Simulation summary

BaCo₃(P₂O₇)₂ (#14) by r2SCAN+U => ΔEf -2.4 eV per atom
ErPt7 (Fm-3m) by r²SCAN => ρ 19.83 g/cm3, decomposition energy (negative if stable) 21 meV/atom, total density of states (TDOS) at EF 1.09 per eV per atom
La₃AlGe (#26) by r²SCAN => net magnetization 0.0 μB/atom
Zr₂NiAl₃ (#166), (101̄4) face by r²SCAN => E_surf 2.0 J/m²